Simulation summary

Br₂InNbP₂ (Pm, No. 6), ultrathin sheet, 2 layers
functional: r²SCAN
remark: doubtful
ionization energy: 6.01 eV

MgO₆Sn₅ (Cm, No. 8), ultrathin sheet, 1 layer
functional: LDA
remark: doubtful
ionization energy: 5.53 eV